DFT results

1. KCdP (P63/mmc): the study of doping limits (r²SCAN, against HSE06's band edges) p-type Fermi-level pinning energy above the valence-band maximum -0.67 eV, n-type doping limit below the CBM -0.71 eV
2. K1 P1 Zn1 (P6_3/mmc, #194): the study of doping limits (r²SCAN, against HSE06's band edges) p-type Fermi-level pinning energy above the valence-band maximum -0.90 eV, n-type doping limit below the CBM -0.48 eV
3. CsCl-type CsH (Pm-3m): the study of doping limits (r²SCAN, against HSE06's band edges) p-type Fermi-level pinning energy above the valence-band maximum 1.85 eV, n-type doping limit below the CBM 0.78 eV
4. As4 Be4 Ca1 Sr1 (P4/mmm, #123): the study of doping limits (r²SCAN+rVV10, against HSE06's band edges) p-type Fermi-level pinning energy above the valence-band maximum -0.79 eV, n-type doping limit below the CBM 0.39 eV
5. La1 Sc1 Se3 (Pnma, #62): the study of doping limits (r²SCAN, against HSE06's band edges) p-type Fermi-level pinning energy above the valence-band maximum -0.31 eV, n-type doping limit below the CBM -0.05 eV, larger of the doping-limit offsets EC − E_lim(n) and E_lim(p) − EV -0.05 eV
6. KLaSe2 (R-3m): the study of doping limits (r²SCAN, against HSE06's band edges) p-type Fermi-level pinning energy above the valence-band maximum 0.54 eV, n-type doping limit below the CBM -0.28 eV, larger of the doping-limit offsets EC − E_lim(n) and E_lim(p) − EV 0.54 eV
7. Li3 S4 V1 (P-43m, #215): the study of doping limits (r²SCAN+rVV10, against HSE06's band edges) p-type Fermi-level pinning energy above the valence-band maximum 1.00 eV, n-type doping limit below the CBM 0.11 eV, minimum of the electron and hole doping limits 0.11 eV
8. Cs1 Lu1 Se2 (P6_3/mmc, #194): the study of doping limits (r²SCAN+rVV10, against HSE06's band edges) p-type Fermi-level pinning energy above the valence-band maximum -0.67 eV, n-type doping limit below the CBM -0.80 eV
9. K1 S2 Y1 (R-3m, #166): the study of doping limits (r²SCAN, against HSE06's band edges) p-type Fermi-level pinning energy above the valence-band maximum 0.23 eV, n-type doping limit below the CBM -0.77 eV
10. Ba1 Hg1 Sr1 Te3 (Pnma, #62): the study of doping limits (r²SCAN+rVV10, against HSE06's band edges) p-type Fermi-level pinning energy above the valence-band maximum -0.08 eV, n-type doping limit below the CBM 0.53 eV
11. Ca2CuZn2P3 (P63/mmc): the study of doping limits (r²SCAN+rVV10, against HSE06's band edges) p-type Fermi-level pinning energy above the valence-band maximum -0.65 eV, n-type doping limit below the CBM 0.42 eV
12. Li3SbSe4 (P-43m): the study of doping limits (r²SCAN+rVV10, against HSE06's band edges) p-type Fermi-level pinning energy above the valence-band maximum 0.67 eV, n-type doping limit below the CBM 0.33 eV, minimum of the electron and hole doping limits 0.33 eV
13. La1 S1 Se2 Y1 (P2_1/m, #11): the study of doping limits (r²SCAN, against HSE06's band edges) p-type Fermi-level pinning energy above the valence-band maximum -0.24 eV, n-type doping limit below the CBM -0.34 eV, larger of the doping-limit offsets EC − E_lim(n) and E_lim(p) − EV -0.24 eV
14. La3 Lu3 S2 Se7 (P2_1/m, #11): the study of doping limits (r²SCAN, against HSE06's band edges) p-type Fermi-level pinning energy above the valence-band maximum -0.29 eV, n-type doping limit below the CBM -0.26 eV, larger of the doping-limit offsets EC − E_lim(n) and E_lim(p) − EV -0.26 eV
15. Ga4SbAs3 (I-42m): the study of doping limits (r²SCAN+rVV10, against HSE06's band edges) p-type Fermi-level pinning energy above the valence-band maximum -0.87 eV, n-type doping limit below the CBM -0.34 eV
16. Ce1 K2 O3 (C2/m, #12): the study of doping limits (r²SCAN, against HSE06's band edges) p-type Fermi-level pinning energy above the valence-band maximum 1.13 eV, n-type doping limit below the CBM 0.05 eV